| Formula | Space group | Case | Method | Remark | Result |
|---|---|---|---|---|---|
| Sn2MnTe4 | C2/m | (100) surface, 13.5 Å film | HSEsol | - | magnetic moment 0.62 μB per atom |
| monoclinic lead zirconate titanate 50/50 | Cm | neutral Zr vacancy defect, 40-atom host supercell, chemical potentials taken from the elemental phases | MS2 | doubtful: it includes the strain energy of another functional's geometry | formation energy 14.12 eV |
| tetragonal CoPd8 | I4/mmm | - | OFR2 | - | density of states within about 0.4 eV of the Fermi level 1.208 states/eV per atom; spin polarisation near the Fermi level -24.38 %; largest spin moment on one atom 2.199 μB |
| hexagonal Sr2NiCuSb2 | P-6m2 | Fe on the Ni site, 1 in every 4 substituted | optPBE-vdW | doubtful: it includes the strain energy of another functional's geometry | substitution energy 0.98 eV |
| monoclinic Y6AsN2S2 | C2/m | - | DFT (r2SCAN) | - | density of states within about 0.4 eV of the Fermi level 0.365 states/eV per atom |
| orthorhombic CsNdHgSe3 | Cmcm | - | DFT-PBEsol | - | largest spin moment on one atom 2.955 μB |
| cubic WRuGe2(110) | Fm-3m | film 4.3 angstroms in thickness | hybrid DFT (HSE06) | doubtful | density of states within about 0.2 eV of the Fermi level 0.428 states/eV per atom |
| Mg4In3 | P63/m | - | mBEEF | - | density of states within about 0.4 eV of the Fermi level 0.405 states/eV per atom |
| monoclinic Sc4GaAl3N8 | Cm | neutral native Ga interstitial, calculated in a cell of 32 atoms | MS-PBEl | - | calculated widest gap near the Fermi level 0.856 eV; calculated gap between filled and empty levels 0.000 eV |
| AuCu2Sn3 | P-3m1 | - | hybrid DFT (HSE06) | - | density of states within about 0.4 eV of the Fermi level 0.268 states/eV per atom |
| monoclinic Ca3YHf2As6(010) | C2/m | film 11.9 angstroms in thickness | MS0 | - | work function 4.50 eV |
| monoclinic FrGaS2(100) | C2/c | film 10.3 angstroms in thickness | hybrid DFT (HSE06) | - | calculated band gap 3.36 eV |
| orthorhombic HfZr3C2N2 | Pmm2 | Nb on the Zr site (site 3 of 3), 1 in every 12 substituted | DFT (r2SCAN) | - | lattice constant a 3.272 Å; lattice constant b 4.601 Å; lattice constant c 6.557 Å; mean distance from the doped site to its 6 nearest neighbours 2.307 Å; change in volume per atom -0.811 % |
| tetragonal NbRu5Si4(110) | P4/mmm | film 4.1 angstroms in thickness | hybrid DFT (HSE06) | - | work function 4.59 eV |
| TiTa2Ge2 | P4/mbm | (100) surface, 10.1 Å film | DFT (r2SCAN) | - | mean distance to the nearest neighbour 2.607 Å; distance between the film's outermost nuclei 8.828 Å; shortest distance between two atoms 2.578 Å |
| hexagonal LuAgSn | P6_3mc | - | hybrid DFT (HSE06) | - | density of states within about 0.2 eV of the Fermi level 0.113 states/eV per atom |